We ran PET-OMat-S (machine-learned potential) on Mg2Pd2Pt4B (space group I4/mmm) and found that its ΔH_f is -0.68 eV atom⁻¹. When ZrTi2Fe2Cu (space group I4mm) is calculated with N12, the ΔH_f is -0.23 eV atom⁻¹. When perovskite strontium hafnium sulfide is calculated with r²SCAN+D3(BJ)+SOC, the ΔH_f is -2.19 eV atom⁻¹. We ran SCAN on Cu4Mg2SiGeSe7S (space group Pm) (remark: doubtful: it includes the strain energy of another functional's geometry) and found that its ΔH_f is -0.60 eV atom⁻¹. We ran SevenNet-0 (machine-learned potential) on 2H-YCuO2 (space group P63/mmc) and found that its ΔH_f is -2.41 eV atom⁻¹. When Mg2Rh6C (space group Fm-3m) is calculated with GGA-PBEsol, the ΔH_f is -0.27 eV atom⁻¹. When Sc4AgIn2Ga (space group R-3m) is calculated with optPBE-vdW (remark: doubtful: it includes the strain energy of another functional's geometry), the ΔH_f is -0.42 eV atom⁻¹. We ran optB88-vdW on Ag8Sn3 (space group C2/m) (remark: doubtful: it includes the strain energy of another functional's geometry) and found that its ΔH_f is 0.10 eV atom⁻¹. We ran PET-OMat-S+D3(BJ) (machine-learned potential) on a sheet of InGeTe3 (space group P-31m) (1-layer) and found that its ΔH_f is -0.08 eV atom⁻¹. When Cd4ZnS5 (space group Imm2) is calculated with SG4 (remark: doubtful: it includes the strain energy of another functional's geometry), the ΔH_f is -0.58 eV atom⁻¹. When BaGa2Ge2 (space group Cmcm) is calculated with GGA-PBEsol, the ΔH_f is -0.44 eV atom⁻¹. We ran GGA-PBEsol on MoW2Pt6Cu3 (space group Cmmm) and found that its ΔH_f is -0.29 eV atom⁻¹. When Mg2Al2S3Te2 (space group P-3m1) is calculated with r²SCAN+D3(BJ), the ΔH_f is -1.21 eV atom⁻¹. When Cd2Hg2Zn4Se7S (space group Pm) is calculated with PET-OMAD-S (machine-learned potential), the ΔH_f is -0.52 eV atom⁻¹. When In2Bi3Sb (space group P-6m2) is calculated with PET-OMat-S (machine-learned potential), the ΔH_f is 0.09 eV atom⁻¹. We ran r²SCAN on RuFeRhGa (space group F-43m) and found that its ΔH_f is -0.41 eV atom⁻¹. When ScPtNiSn (space group F-43m) is calculated with PET-OMat-S (machine-learned potential), the ΔH_f is -0.72 eV atom⁻¹. We ran GGA-PBEsol on Nb2Co3Cu (space group Ama2) and found that its ΔH_f is -0.09 eV atom⁻¹. We ran r²SCAN on Ta2Nb2C3 (space group R-3m) and found that its ΔH_f is -0.69 eV atom⁻¹. When Cs2CuAs (space group Cmcm) is calculated with optB88-vdW (remark: doubtful: it includes the strain energy of another functional's geometry), the ΔH_f is -0.43 eV atom⁻¹. We ran OFR2 on SrCaF2 (space group R-3m) (remark: doubtful: it includes the strain energy of another functional's geometry) and found that its ΔH_f is -2.88 eV atom⁻¹. We ran DFT-LDA on Ni2InSnBi2 (space group P4_2/mcm) (remark: doubtful: it includes the strain energy of another functional's geometry) and found that its ΔH_f is 0.06 eV atom⁻¹. When Na2Li2PtO4 (space group Cm) is calculated with GGA-PBEsol, the ΔH_f is -1.28 eV atom⁻¹. When Sc4AlInN6 (space group Cmmm) is calculated with r²SCAN, the ΔH_f is -1.59 eV atom⁻¹. We ran rVV10 on a sheet of zirconium tritelluride (space group P2_1/m) (1-layer) and found that its ΔH_f is -0.57 eV atom⁻¹. We ran HSE on Pb2Sn2Se3Te (space group Amm2) (remark: doubtful: it includes the strain energy of another functional's geometry) and found that its ΔH_f is -0.45 eV atom⁻¹. When HfCu2Al (space group P63/mmc) is calculated with BEEF-vdW (remark: doubtful: it includes the strain energy of another functional's geometry), the ΔH_f is -0.28 eV atom⁻¹. We ran PET-OMat-S (machine-learned potential) on Ta4Nb5 (space group P-3m1) and found that its ΔH_f is 0.00 eV atom⁻¹. We ran PET-MAD-S 1.6 (machine-learned potential) on La4SbSe2S (space group Fmmm) and found that its ΔH_f is -2.09 eV atom⁻¹. When Zr3O (space group P6_322) is calculated with GGA-PBEsol, the ΔH_f is -1.47 eV atom⁻¹. When CuAg3Zn2Si2S8 (space group C2) is calculated with PET-MAD-S 1.6+D3(BJ) (machine-learned potential), the ΔH_f is -0.69 eV atom⁻¹. We ran GGA-PBEsol on MgAc2O4 (space group I4/mmm) and found that its ΔH_f is -3.19 eV atom⁻¹.